Simulation summary

r2SCAN gives a Zn atom (bonded to 4 O; to 5 O without the defect; 2.49 Å from the defect) at an O vacancy (charge 0; the missing O was bonded to 1 In, 1 Ga and 2 Zn; nearest metals Ga at 1.5 Å, Zn at 1.5 Å, In at 2.2 Å, Zn at 2.5 Å and Zn at 3.6 Å) in amorphous InGaZnO4 (cooled at 3 K/ps) (remark: not checked against measurements; a learned potential made the glass; with the core hole its sign may differ) a Zn 1s binding energy shift in the initial-state approximation, relative to the Zn mean in the pristine film of 0.35 eV and a Zn 1s BE shift (initial state only, same atom, defective minus pristine) of 0.29 eV. r2SCAN gives a Zn atom (bonded to 3 O and 1 H; to 4 O without the defect; 1.92 Å from the defect) at an O vacancy holding two H (charge 0; as two H on metals; the missing O was bonded to 1 In, 2 Ga and 1 Zn; nearest metals Zn at 1.9 Å, Ga at 2.0 Å, In at 2.2 Å, Ga at 3.0 Å and Ga at 3.2 Å) in amorphous phase of In-Ga-Zn-O with 1:2:1 cation stoichiometry (remark: not checked against measurements; a learned potential made the glass; includes a lasting rearrangement of the glass; with the core hole its sign may differ) a Zn 1s binding energy shift in the initial-state approximation, relative to the Zn mean in the pristine film of 0.30 eV and a Zn 1s BE shift (initial state only, same atom, defective minus pristine) of 0.72 eV. r2SCAN gives a Zn atom (bonded to 4 O; 2.56 Å from the defect) at interstitial H (charge -1; as a hydroxyl; nearest metals Zn at 2.4 Å, In at 2.5 Å, Zn at 2.6 Å, In at 2.6 Å and Zn at 2.8 Å) in a-InZnO (In:Zn = 1:3) (remark: not checked against measurements; a learned potential made the glass; metals trap two of the electrons, and in HSE06 such forms are almost never as stable as charge +1; includes a lasting rearrangement of the glass; without the cell's charged background, about 0.2 eV higher per unit of positive charge; with the core hole its sign may differ) a Zn 1s binding energy shift in the initial-state approximation, relative to the Zn mean in the pristine film of -0.19 eV and a Zn 1s BE shift (initial state only, same atom, defective minus pristine) of 0.13 eV. r2SCAN gives a Zn atom (bonded to 4 O; 3.92 Å from the defect) at interstitial H (charge -1; as H on metal; nearest metals In at 1.8 Å, In at 2.0 Å, Ga at 2.1 Å, In at 2.6 Å and In at 3.5 Å) in amorphous phase of In-Ga-Zn-O with 4:2:3 cation stoichiometry (remark: not checked against measurements; a learned potential made the glass; usually not the lowest form at this charge; without the cell's charged background, about 0.2 eV higher per unit of positive charge; with the core hole its sign may differ) a Zn 1s binding energy shift in the initial-state approximation, relative to the Zn mean in the pristine film of -0.22 eV and a Zn 1s BE shift (initial state only, same atom, defective minus pristine) of -0.05 eV. r2SCAN predicts that a Zn atom (bonded to 4 O; 4.00 Å from the defect) at interstitial H (charge +1; as a hydroxyl; nearest metals Zn at 2.4 Å, Zn at 2.5 Å, Zn at 2.5 Å, Zn at 2.6 Å and Ga at 2.8 Å) in amorphous phase of In-Ga-Zn-O with 1:3:6 cation stoichiometry (remark: not checked against measurements; a learned potential made the glass; without the cell's charged background, about 0.2 eV higher per unit of positive charge; with the core hole its sign may differ) has a Zn 1s binding energy shift in the initial-state approximation, relative to the Zn mean in the pristine film of 0.36 eV and a Zn 1s BE shift (initial state only, same atom, defective minus pristine) of 0.00 eV. r2SCAN predicts that a Zn atom (bonded to 4 O; 3.37 Å from the defect) at interstitial H (charge +1; as a hydroxyl; nearest metals Zn at 2.4 Å, Zn at 2.5 Å, In at 2.5 Å, Zn at 2.5 Å and Ga at 2.6 Å) in amorphous phase of In-Ga-Zn-O with 5:1:6 cation stoichiometry (remark: not checked against measurements; a learned potential made the glass; without the cell's charged background, about 0.2 eV higher per unit of positive charge; with the core hole its sign may differ) has a Zn 1s binding energy shift in the initial-state approximation, relative to the Zn mean in the pristine film of 0.31 eV and a Zn 1s BE shift (initial state only, same atom, defective minus pristine) of 0.08 eV. r2SCAN predicts that a Zn atom (bonded to 4 O; 3.66 Å from the defect) at interstitial H (charge +1; as a hydroxyl; nearest metals Zn at 2.3 Å, In at 2.5 Å, Zn at 2.6 Å, In at 2.7 Å and Zn at 3.2 Å) in amorphous phase of In-Ga-Zn-O with 1:1:2 cation stoichiometry (remark: not checked against measurements; a learned potential made the glass; without the cell's charged background, about 0.2 eV higher per unit of positive charge; with the core hole its sign may differ) has a Zn 1s binding energy shift in the initial-state approximation, relative to the Zn mean in the pristine film of 0.13 eV and a Zn 1s BE shift (initial state only, same atom, defective minus pristine) of 0.04 eV.